DFT results

Q: What does MACE-MPA-0 (machine-learned potential) give for the PtPdSi (100) surface [I-4m2] (10.2 Å thick film) (remark: doubtful)?
A: The surface energy is 1.29 J/m².

Q: What does MACE-MPA-0 (machine-learned potential) give for the MnPdGe (10-10) surface [P-62m] (16.2 Å thick film)?
A: The surface energy is 1.24 J/m².

Q: What does GGA-PBEsol give for the FeCo2 (0001) surface [P-3m1] (6.2 Å thick film) (remark: doubtful: it includes the strain energy of another functional's geometry)?
A: The surface energy is 2.51 J/m².

Task: estimate the GGA-PBEsol result for the Al2AsBi (11-20) surface [R3m] (4.3 Å thick film).
Answer: surface energy 0.48 J/m²

Q: What does r2SCAN meta-GGA give for the HfZrS4 (100) surface [I-4m2] (7.6 Å thick film)?
A: The surface energy is 0.45 J/m².

Task: estimate the PBE+D3(BJ) result for the CsRbH2 (11-20) surface [R-3m] (4.4 Å thick film).
Answer: surface energy 0.28 J/m²

Task: estimate the r2SCAN meta-GGA result for the Ti2SiGe (010) surface [C2/m] (5.5 Å thick film).
Answer: surface energy 1.71 J/m²

Task: estimate the MACE-MPA-0 (machine-learned potential) result for the scheelite zirconium orthogermanate (001) surface (7.9 Å thick film).
Answer: surface energy 0.89 J/m²

Task: estimate the r2SCAN meta-GGA result for the arsenopyrite-type RuSbTe (001) surface (12.1 Å thick film) (remark: doubtful: it includes the strain energy of another functional's geometry).
Answer: surface energy 1.01 J/m²

Q: What does r2SCAN meta-GGA give for the B2 cobalt monoaluminide (110) surface [Pm-3m] (7.9 Å thick film) (remark: doubtful: it includes the strain energy of another functional's geometry)?
A: The surface energy is 2.46 J/m².

Q: What does GGA-PBE give for the CdHgSeTe (11-20) surface [R3m] (8.9 Å thick film) (remark: doubtful: it includes the strain energy of another functional's geometry)?
A: The surface energy is 0.12 J/m².

Task: estimate the PET-OMAD-S (machine-learned potential) result for the (11-20) surface of SnPbGe2 [P3m1] (8.9 Å film).
Answer: surface energy 0.64 J/m²